Simulation summary

[optB88-vdW//rev-vdW-DF2] reaction Co(acac)2* → Co(acac)* + acac* on Si-terminated CoSi2(111) precovered with 4.7 I per nm², 1.49 nm² cell, acac: acetylacetonate (remark: the same calculation in rev-vdW-DF2 missed its lab check on clean surfaces' barriers; getting through the layer probably has a higher barrier; it binds differently on the clean surface): energy of the transition state less that on the clean surface, both relative to the gas = 0.32 eV
[r2SCAN+rVV10//rev-vdW-DF2] splitting of surface-bound Al(CH3)3Cl into adsorbed Al(CH3)3 and one chlorine adatom on the aluminum-terminated (110) face of Al3Ta precovered with 8.6 carbon atoms per square nanometer, simulation cell of 1.4 nm² in the surface plane (remark: the same calculation in rev-vdW-DF2 missed its lab check on clean surfaces' barriers; the layer has a lower arrangement that the search missed; the surface itself rearranges; counts from the reactant's rearranged layer; may include a further rebuilding of the surface; the clean surface's value is doubtful): energy of the transition state less that on the clean surface, both relative to the gas = -1.01 eV
[r2SCAN+rVV10//rev-vdW-DF2] the reaction Mo(CH2CHCH2)Cp(CO)2* → MoCp(CO)2* + CH2CHCH2* on Mo(321) precovered with 1.8 CH2CHCH2 per nm², 1.67 nm² cell (remark: the same calculation in rev-vdW-DF2 missed its lab check on clean surfaces' barriers; the barrier may be far too high, as the path may not begin at the reactant's lowest pose; the layer rearranges into a higher form than its reference, and a lower one may exist; the search may have missed a lower arrangement of the layer; the clean surface was searched harder than the layer; the saddle is mainly another motion than the bond's breaking; the clean surface's value is doubtful; it binds differently on the clean surface): energy of the transition state less that on the clean surface, both relative to the gas = 0.94 eV
[rev-vdW-DF2] reaction Ti(CH3)2Cp2* → Ti(CH3)2(Cp)* + (Cp)* on Si-terminated C54-TiSi2(111) precovered with 5.5 I per nm², simulation cell of 1.82 nm² in the surface plane (remark: this method missed its lab check on clean surfaces' barriers; DFT didn't follow the whole path; it binds differently on the clean surface): energy of the transition state less that on the clean surface, both relative to the gas = 0.43 eV
[RPBE//rev-vdW-DF2] the reaction SiH2I2* → SiH2I* + I* on Si-terminated MnP-type RhSi(011) (axes b < a < c) precovered with 12.6 Si per nm², 1.58 nm² cell (remark: the search may have missed a lower arrangement of the layer; it binds differently on the clean surface): energy of the transition state less that on the clean surface, both relative to the gas = -0.35 eV
[rev-vdW-DF2] reaction AlH(CH3)2* → AlH(CH3)* + CH3* on Al-terminated γ-TiAl(110) precovered with 4.4 N(CH3)2 per nm², simulation cell of 1.37 nm² in the surface plane (remark: this method missed its lab check on clean surfaces' barriers; the layer rearranges into a higher form than its reference, and a lower one may exist; only an estimate, as no saddle converged; the clean surface's value is doubtful; further bonds break past the saddle): energy of the transition state less that on the clean surface, both relative to the gas = 1.10 eV
[optB88-vdW//rev-vdW-DF2] the reaction Rh(Me-amd)(CO)2* → Rh(CH3NC(CH3)NCH2)(CO)2* + H* on Rh(111) precovered with 10.2 Si per nm², 1.57 nm² cell, Me-amd: N,N'-dimethylacetamidinate (remark: the same calculation in rev-vdW-DF2 missed its lab check on clean surfaces' barriers; it binds differently on the clean surface): energy of the transition state less that on the clean surface, both relative to the gas = 0.73 eV
[rev-vdW-DF2] reaction SiCl4* → SiCl3* + Cl* on Ni-terminated δ-Ni2Si(100) (axes b < a < c) precovered with 5.7 CO per nm², simulation cell of 1.05 nm² in the surface plane (remark: this method missed its lab check on clean surfaces' barriers; the layer rearranges into a higher form than its reference, and a lower one may exist; it binds differently on the clean surface; the clean surface's value is doubtful): energy of the transition state less that on the clean surface, both relative to the gas = 0.69 eV
[r2SCAN+rVV10//rev-vdW-DF2] the reaction SiH3CH3* → SiH2CH3* + H* on Co/Si-terminated CoSi(100) precovered with 2.6 acac per nm², 1.56 nm² cell, acac: acetylacetonate (remark: the same calculation in rev-vdW-DF2 missed its lab check on clean surfaces' barriers; the slab's lower magnetic state isn't used; it binds differently on the clean surface; the clean surface's cell may differ in width): energy of the transition state less that on the clean surface, both relative to the gas = 0.91 eV
[RPBE//rev-vdW-DF2] reaction Ru(PhEt)(chd)* → Ru(chd)* + PhEt* on Ru(10-15) precovered with 5.9 O per nm², 1.69 nm² cell, PhEt: ethylbenzene, chd: 1,3-cyclohexadiene (remark: the layer rearranges into a higher form than its reference, and a lower one may exist; the search may have missed a lower arrangement of the layer; the clean surface's value is doubtful; the top lies below the separated reactants or products): energy of the transition state less that on the clean surface, both relative to the gas = 2.25 eV
[optB88-vdW//rev-vdW-DF2] splitting of surface-bound MoO2Cl2 into adsorbed MoOCl2 and one oxygen adatom on the silicon-terminated (110) face of Mo3Si precovered with 17.7 molybdenum atoms per square nanometer, simulation cell of 1.35 nm² in the surface plane (remark: the same calculation in rev-vdW-DF2 missed its lab check on clean surfaces' barriers; the barrier may be far too high, as the path may not begin at the reactant's lowest pose; the clean surface's value is doubtful): energy of the transition state less that on the clean surface, both relative to the gas = -4.56 eV
[RPBE//rev-vdW-DF2] reaction SiH3CH3* → CH3* + SiH3* on Si-terminated tetragonal MoSi2(112) precovered with 3.6 (Cp) per nm², simulation cell of 1.65 nm² in the surface plane (remark: the barrier may be too high, as the path starts above the reactants' lowest state; the layer rearranges into a higher form than its reference, and a lower one may exist; the search may have missed a lower arrangement of the layer; the clean surface was searched harder than the layer; the clean surface's cell may differ in width; it binds differently on the clean surface): energy of the transition state less that on the clean surface, both relative to the gas = 1.73 eV
[optB88-vdW//rev-vdW-DF2] the reaction AlH(CH3)2* → Al(CH3)2* + H* on Al-terminated RuAl(100) precovered with 1.9 chd per nm², 1.61 nm² cell, chd: 1,3-cyclohexadiene (remark: the same calculation in rev-vdW-DF2 missed its lab check on clean surfaces' barriers; the program warned about an electronic state; the clean surface's cell may differ in width): energy of the transition state less that on the clean surface, both relative to the gas = -0.13 eV
[RPBE//rev-vdW-DF2] the reaction CH3CH2I* → CH3CHI* + H* on Ir(111) precovered with 1.9 (Cp) per nm², 1.61 nm² cell (remark: the layer has a lower arrangement that the search missed; the clean surface's cell may differ in width; further bonds break past the saddle): energy of the transition state less that on the clean surface, both relative to the gas = 0.68 eV
[RPBE//rev-vdW-DF2] reaction Cu(hfac)(cod)* → Cu(cyclo[CCH2CH2CHCHCH2CH2CH])(hfac)* + H* on Al-terminated θ-CuAl2(001) precovered with 15.9 Al per nm², 1.83 nm² cell, cod: 1,5-cyclooctadiene, hfac: hexafluoroacetylacetonate (remark: the surface itself rearranges; the clean surface was searched harder than the layer; it binds differently on the clean surface): energy of the transition state less that on the clean surface, both relative to the gas = 0.32 eV
[RPBE//rev-vdW-DF2] the reaction NbI5* + H* → NbI4* + HI* on Si-terminated NbSi2(10-12) precovered with 9.8 H per nm², 1.53 nm² cell (remark: the barrier may be too high, as the path starts above the reactants' lowest state; the surface itself rearranges; the layer rearranges into a higher form than its reference, and a lower one may exist): energy of the transition state less that on the clean surface, both relative to the gas = 1.82 eV
[RPBE//rev-vdW-DF2] the reaction Sc(acac)3* → Sc(acac)2* + acac* on Al/Sc-terminated Al3Sc(111) precovered with 4.9 CH3 per nm², 2.03 nm² cell, acac: acetylacetonate (remark: DFT didn't follow the whole path; it binds differently on the clean surface): energy of the transition state less that on the clean surface, both relative to the gas = 2.72 eV
[RPBE//rev-vdW-DF2] splitting of surface-bound SiH3Cl into adsorbed SiH2Cl and one hydrogen adatom on the silicon-terminated (10-12) face of TaSi2 precovered with 15.7 fluorine atoms per square nanometer, simulation cell of 1.53 nm² in the surface plane (remark: the layer has a lower arrangement that the search missed; the surface itself rearranges; counts from the reactant's rearranged layer; the top may be too high, as its layer is in a higher form than the reactant's; the search may have missed a lower arrangement of the layer; may include a further rebuilding of the surface; the saddle is mainly another motion than the bond's breaking; it binds differently on the clean surface): energy of the transition state less that on the clean surface, both relative to the gas = 1.70 eV
[RPBE//rev-vdW-DF2] the reaction Al(N(CH3)2)3* → Al(N(CH3)2)2* + N(CH3)2* on Al/Ni-terminated NiAl(110) precovered with 3.0 (EtCp) per nm², 1.64 nm² cell (remark: the layer rearranges into a higher form than its reference, and a lower one may exist; it binds differently on the clean surface): energy of the transition state less that on the clean surface, both relative to the gas = 4.12 eV
[RPBE//rev-vdW-DF2] reaction OH* → H* + O* on Ru/Si-terminated CsCl-type RuSi(110) precovered with 10.3 O per nm², simulation cell of 0.97 nm² in the surface plane (remark: the layer has a lower arrangement that the search missed; the surface itself rearranges; counts from the reactant's rearranged layer; may include a further rebuilding of the surface; the barrier may be too low, as DFT didn't follow the whole path): energy of the transition state less that on the clean surface, both relative to the gas = -0.40 eV
[rev-vdW-DF2] reaction Si3H8* → SiH3SiH2* + SiH3* on Si-terminated IrSi(011) (axes b < a < c) precovered with 7.6 Si per nm², simulation cell of 1.57 nm² in the surface plane (remark: this method missed its lab check on clean surfaces' barriers; it binds differently on the clean surface; the clean surface's value is doubtful): energy of the transition state less that on the clean surface, both relative to the gas = 0.66 eV
[r2SCAN+rVV10//rev-vdW-DF2] the reaction Si2H6* → 2 SiH3* on Ni/Si-terminated NiSi(111) precovered with 6.9 Cl per nm², 1.16 nm² cell (remark: the same calculation in rev-vdW-DF2 missed its lab check on clean surfaces' barriers; the surface itself rearranges; the layer rearranges into a higher form than its reference, and a lower one may exist; only an estimate, as no saddle converged; it binds differently on the clean surface): energy of the transition state less that on the clean surface, both relative to the gas = 0.57 eV
[rev-vdW-DF2] SiH4(ads) → SiH3(ads) + H(ads) on WSi2(112) (tetragonal, Si termination, W precoverage 18.5 nm⁻²), simulation cell of 1.24 nm² in the surface plane (remark: this method missed its lab check on clean surfaces' barriers; the surface itself rearranges; the layer rearranges into a higher form than its reference, and a lower one may exist; the layer is metastable; only an estimate, as no saddle converged; it binds differently on the clean surface): energy of the transition state less that on the clean surface, both relative to the gas = -2.58 eV